crystal	symmetry	theory	clamped-ion permittivity ε_∞ computed with the r2SCAN functional
SrBNCl2	P3m1	r2SCAN	2.83
cesium lithium tungsten oxide (CsLiWO4)	I-4	r2SCAN	2.46
cadmium zinc selenide (CdZnSe2)	P-4m2	r2SCAN	7.33
AcOBr	P4/nmm	r2SCAN	4.12
LuOI	P4/nmm	r2SCAN	4.52
Y3O4I	Cmcm	r2SCAN	4.16
orthorhombic BeSiN2	Pna21	r2SCAN	4.27
magnesium aluminum selenide (MgAl2Se4)	R-3m	r2SCAN	5.28